First-principles data

Calculations on the band of the umbrella of CH3 bonded to N (mixed with the antisymmetric deformation of CH3 bonded to N; 3 modes per cell) at the reacting site before the step NMe2* + H* → HNMe2 (earlier: HNMe2 dissociates at a bond to H) on clean Ir(111) (supercell cross-section 1.0 nm²) with DFT-PBEsol (remark: not checked against measurements) yield an IR intensity per cell with the field normal to the surface of 3.0 km/mol.
With DFT-PBEsol, we obtain for the band of the symmetric C-H stretch of CH3 bonded to Al (4 modes per cell) at the reacting site after the step O-SiMe3* + Al2Me6 → O-Al2Me5* + SiMe4 (earlier: SiMe3(NMe2) binds at O-H and loses NMe2 as HNMe2) on hydroxylated α-cristobalite SiO2(101) (single silanols, 4.9 OH/nm²) (supercell cross-section 1.6 nm²) (remark: not checked against measurements; the product may have lower forms) an IR intensity per cell with the field normal to the surface of 3.9 km/mol.
Calculations on the band of the rock of CH2 bonded to C and N (mixed with the rock of CH3 bonded to C; the lower in wavenumber of 2 such; 2 modes per cell) at the reacting site before the step O-SiH2(NEt2)* + H2O → O-SiH2(OH)* + HNEt2 (earlier: SiH2(NEt2)2 binds at O-H and loses NEt2 as HNEt2) on a-InGaZnO4 surface at a coverage of 6.9 OH/nm² (supercell cross-section 1.2 nm²) with r2SCAN+rVV10 (remark: not checked against measurements; one small patch, and a learned potential made the glass) yield an IR intensity per cell with the field normal to the surface of 1.9 km/mol.
With r2SCAN+rVV10, we obtain for the band of the N-H stretch of NH bonded to two Si (2 modes per cell) at the reacting site after the step N-H* + HfCl4 → N-HfCl3* + HCl on NH2/NH-terminated β-Si3N4(10-10) (4.5 NH2 nm⁻², 4.5 NH nm⁻²) (supercell cross-section 1.3 nm²) (remark: not checked against measurements; the product may have lower forms) an IR intensity per cell with the field normal to the surface of 7.3 km/mol.
Calculations on the band of the antisymmetric stretch of H bonded to Ge and Si (one mode per cell) at the reacting site after the step Ge2H6(g) → Ge2H5* + H* (at the two atoms of one dimer (bare Si and bare Ge)) on bare Si(001) slab with the (2×1) reconstruction (supercell cross-section 2.4 nm²) with DFT-PBEsol (remark: not checked against measurements; the product may have lower forms; rough, from few k-points) yield an in-plane infrared intensity I_x + I_y per cell of 1200 km/mol.
With DFT-PBEsol, we obtain for the band of the rock of CH3 bonded to N (mixed with the rock of CH3 bonded to C; N-C stretch of CH2 bonded to C and N; the higher in wavenumber of 2 such; 6 modes per cell) at the reacting site after the step Hf(NEtMe)4 → Hf(NEtMe)3* + NEtMe* on clean germanium (100) surface with p(2×2) dimer buckling (supercell cross-section 1.3 nm²) (remark: not checked against measurements; another conformer than in r2SCAN+rVV10; the product may have lower forms) an IR intensity per cell with the field normal to the surface of 22 km/mol.
Calculations on the band of the bend of OH bonded to Al (mixed with the antisymmetric Al-O stretch of OH bonded to three Al; the lower in wavenumber of 2 such; one mode per cell) at the reacting site before the step O-H* + HfCl4 → O-HfCl3* + HCl on a-Al2O3 surface at a coverage of 7.2 OH/nm² (supercell cross-section 1.1 nm²) with rev-vdW-DF2 (remark: not checked against measurements; one small patch, and a learned potential made the glass; other bonds also changed, which the equation doesn't show; less sure, as it couples to atoms that were held) yield an IR intensity per cell with the field normal to the surface of 37 km/mol.
With rev-vdW-DF2, we obtain for the band of the bend of OH bonded to two Hf (the lower in wavenumber of 2 such; one mode per cell) at the reacting site after the step O-H* + ZrCl4 → O-ZrCl3* + HCl on hydroxylated monoclinic HfO2(-111), with 2.3 terminal OH and 2.3 bridging OH per nm² (1.3 nm² cell) (remark: not checked against measurements; the product may have lower forms) an IR intensity per cell with the field normal to the surface of 14 km/mol.
With DFT-PBEsol, we obtain for the band of the antisymmetric C-H stretch of CH2 bonded to C and Rh (one mode per cell) at the reacting site after the step ZnEt2 → ZnEt* + Et* on bare Rh(111) (1.0 nm² cell) (remark: not checked against measurements; the product may have lower forms) an IR intensity per cell with the field normal to the surface of 0.0 km/mol.
With r2SCAN+rVV10, we obtain for the band of the symmetric stretch of H bonded to Mo and Si (mixed with the antisymmetric stretch of H bonded to Mo and Si; 4 modes per cell) at the reacting site after the step Si2H6 → SiH3* + SiH3* on bare Mo(110) (1.1 nm² cell) (remark: not checked against measurements; the product may have lower forms) an IR intensity per cell with the field normal to the surface of 34 km/mol.
With r2SCAN+rVV10, we obtain for the band of the symmetric N-C stretch of CH3 bonded to N (one mode per cell) at the reacting site after the step SiMe3(NMe2) → SiMe3* + NMe2* on bare W(110) (1.1 nm² cell) (remark: not checked against measurements; the product may have lower forms) an IR intensity per cell with the field normal to the surface of 6.5 km/mol.